| Compound | Case | Functional | Remark | Result |
|---|---|---|---|---|
| surface reaction CH₂CC* + O* ⟶ CHCC* + OH* on the Ru(10-11) slab | - | harmonic transition-state theory on optB88-vdW//rev-vdW-DF2 | the same calculation in rev-vdW-DF2 missed its lab check on barriers | log10 k_fwd (s⁻¹ per site, unit coverages) at 200 °C -4.0; log10 k_fwd (s⁻¹ per site, unit coverages) at 300 °C -1.0; log10 k_fwd (s⁻¹ per site, unit coverages) at 400 °C 1.2; log10 of the reverse rate constant in s⁻¹ at 300 °C, per site at unit coverages 1.9 |
| CH₂CCCCH* dissociation to CHCCCCH* + H* at the (110) surface of molybdenum | - | harmonic transition-state theory on rev-vdW-DF2 | this method missed its lab check on barriers | log10(k_1/s⁻¹), forward step, T = 200 °C 8.6; log10(k_1/s⁻¹), forward step, T = 300 °C 9.3; log10(k_1/s⁻¹), forward step, T = 400 °C 9.8; log10 of the reverse rate constant in s⁻¹ at 300 °C, per site at unit coverages 4.4 |
| AlH(CH₃)₂Cl(a) → AlH(CH₃)Cl(a) + CH₃(a), θ-CuAl₂(001), Al termination | - | harmonic transition-state theory on RPBE//rev-vdW-DF2 | an adsorbate has partly split | log10(k_1/s⁻¹), forward step, T = 200 °C 6.5; log10(k_1/s⁻¹), forward step, T = 300 °C 7.4; log10(k_1/s⁻¹), forward step, T = 400 °C 8.0 |
| the reaction Al(CH3CH(CH2)CH3)3I* → Al(CH3CH(CH2)CH3)2I* + CH3CH(CH2)CH3* on Al-terminated Al3Ta(110) | - | harmonic transition-state theory on optB88-vdW//rev-vdW-DF2 | the same calculation in rev-vdW-DF2 missed its lab check on barriers; only an estimate, as no saddle converged | log10(k_1/s⁻¹), forward step, T = 200 °C 6.2; log10(k_1/s⁻¹), forward step, T = 300 °C 7.2; log10(k_1/s⁻¹), forward step, T = 400 °C 7.9; log10 of the reverse rate constant in s⁻¹ at 300 °C, per site at unit coverages 5.1 |
| SiClCH₃* → CH₃* + SiCl* on Si-terminated tetragonal MoSi₂(112) | - | harmonic transition-state theory on r²SCAN+rVV10//rev-vdW-DF2 | the same calculation in rev-vdW-DF2 missed its lab check on barriers | log10(k_1/s⁻¹), forward step, T = 200 °C -0.9; log10(k_1/s⁻¹), forward step, T = 300 °C 1.4; log10(k_1/s⁻¹), forward step, T = 400 °C 3.1 |
| the reaction SiI* → I* + Si* on Si-terminated C54-TiSi2(111) | - | harmonic transition-state theory on rev-vdW-DF2 | this method missed its lab check on barriers; the saddle is mainly another motion than the bond's breaking | log10(k_1/s⁻¹), forward step, T = 200 °C 8.3; log10(k_1/s⁻¹), forward step, T = 300 °C 9.0; log10(k_1/s⁻¹), forward step, T = 400 °C 9.5 |
| CH₂CCH(ad) → CH₂CC(ad) + H(ad) on β-Mo₂N(001) (Mo/N-terminated) | - | harmonic transition-state theory on optB88-vdW//rev-vdW-DF2 | the same calculation in rev-vdW-DF2 missed its lab check on barriers; the program warned about an electronic state | log10(k_1/s⁻¹), forward step, T = 200 °C 10.5; log10(k_1/s⁻¹), forward step, T = 300 °C 10.9; log10(k_1/s⁻¹), forward step, T = 400 °C 11.2; log10 of the reverse rate constant in s⁻¹ at 300 °C, per site at unit coverages 8.8 |
| reaction Ru(Cp)* → Ru(cyclo[CCHCHCHCH])* + H* on Ru/Si-terminated CsCl-type RuSi(110) | - | harmonic transition-state theory on RPBE//rev-vdW-DF2 | - | log10(k_1/s⁻¹), forward step, T = 200 °C -4.9; log10(k_1/s⁻¹), forward step, T = 300 °C -1.9; log10(k_1/s⁻¹), forward step, T = 400 °C 0.2; log10 of the reverse rate constant in s⁻¹ at 300 °C, per site at unit coverages 6.5 |
| reaction cod* + O* → cyclo[CH2CH2CHCHCH2CHCHCH]* + OH* on Rh(111) | cod: 1,5-cyclooctadiene | harmonic transition-state theory on r²SCAN+rVV10//rev-vdW-DF2 | the same calculation in rev-vdW-DF2 missed its lab check on barriers; the slab's lower magnetic state isn't used | log10 k_fwd (s⁻¹ per site, unit coverages) at 200 °C 2.9; log10 k_fwd (s⁻¹ per site, unit coverages) at 300 °C 4.7; log10 k_fwd (s⁻¹ per site, unit coverages) at 400 °C 6.0; log10 of the reverse rate constant in s⁻¹ at 300 °C, per site at unit coverages 0.6 |
| reaction Pt(acac)* + H* → Pt* + Hacac* on Si-terminated PtSi(011) (axes b < a < c) | Hacac: acetylacetone (enol), acac: acetylacetonate | harmonic transition-state theory on RPBE//rev-vdW-DF2 | the barrier may be far too high, as the path may not begin at the reactant's lowest pose | log10 k_fwd (s⁻¹ per site, unit coverages) at 200 °C -1.6; log10 k_fwd (s⁻¹ per site, unit coverages) at 300 °C 1.3; log10 k_fwd (s⁻¹ per site, unit coverages) at 400 °C 3.4; log10 of the reverse rate constant in s⁻¹ at 300 °C, per site at unit coverages 10.1 |
| CCHCC* → CHC* + C2* on Al/Ir-terminated IrAl(110) | - | harmonic transition-state theory on optB88-vdW//rev-vdW-DF2 | the same calculation in rev-vdW-DF2 missed its lab check on barriers | log10(k_1/s⁻¹), forward step, T = 200 °C 1.0; log10(k_1/s⁻¹), forward step, T = 300 °C 3.0; log10(k_1/s⁻¹), forward step, T = 400 °C 4.5; log10 of the reverse rate constant in s⁻¹ at 300 °C, per site at unit coverages 1.7 |
| the reaction Sc(CH3NC(CH3)NCH2)(Me-amd)* → Sc(Me-amd)* + CH3NC(CH3)NCH2* on Al/Sc-terminated Al3Sc(111) | Me-amd: N,N'-dimethylacetamidinate | harmonic transition-state theory on rev-vdW-DF2 | this method missed its lab check on barriers | log10(k_1/s⁻¹), forward step, T = 200 °C 1.3; log10(k_1/s⁻¹), forward step, T = 300 °C 2.9; log10(k_1/s⁻¹), forward step, T = 400 °C 4.1; log10 of the reverse rate constant in s⁻¹ at 300 °C, per site at unit coverages 7.1 |